A vacancy of Ge in alpha-quartz GeO2 (space group P3121) (charge -3, spin 1/2, about C1 symmetry, nucleus: Ge with 4 O at 1.73 to 1.74 Å, 4.46 Å from the atom with the most spin) was studied in r²SCAN on HSE06 geometries (remark: this charge is never the stable one), where its ⁷³Ge NQCC (eQV_zz/h) equals 6.52 MHz and its integrated spin magnetization in the atom's Voronoi volume equals -0.001 electrons.